DFT results

Br₉Cu₂NiTl₃ in P3̄m1 was studied in r2SCAN+U+rVV10, where its (ρλ)_max (worst transport axis) equals 67.6 ×10⁻¹⁶ Ω m² and its transport spin polarisation equals 93 %.
HfRu₆Sc₅ in Immm was studied in DFT (r2SCAN), where its (ρλ)_max (worst transport axis) equals 9.26 ×10⁻¹⁶ Ω m².
Within DFT (r2SCAN), AsN₂S₂Y₆ in C2/m is found to have a (ρλ)_max (worst transport axis) of 32.4 ×10⁻¹⁶ Ω m².
Ti3Cr3Si5 in C2/m was studied in DFT (r2SCAN), where its (ρλ)_max (worst transport axis) equals 58.7 ×10⁻¹⁶ Ω m².